formula	system	method	remark	log₁₀ of the upper-bound high-pressure-limit rate coefficient in s⁻¹ at 200 °C	log₁₀ of the upper-bound high-pressure-limit rate coefficient in s⁻¹ at 300 °C	log₁₀ of the upper-bound high-pressure-limit rate coefficient in s⁻¹ at 400 °C
gas-phase reaction Ga(iPr-amd) → Ga + iPr-amd	iPr-amd: N,N'-diisopropylacetamidinato	a collision-limit estimate on ωB97M(2)//PBE0-D3(BJ)	not checked against measurements	-23.7	-16.6	-11.6
the gas-phase reaction SnI3 → SnI2 + I	-	a collision-limit estimate on PBE0-D3(BJ)	not checked against measurements	4.0	6.1	7.7
gas-phase reaction LaCp2(CF3) → LaCp2 + CF3	-	a collision-limit estimate on CCSD(T)//PBE0-D3(BJ)	not checked against measurements; a large T1 diagnostic	-20.4	-13.7	-9.0
gas-phase reaction CH3Cl → CH3 + Cl	-	a collision-limit estimate on ωB97M-V//PBE0-D3(BJ)	not checked against measurements	-22.3	-15.5	-10.6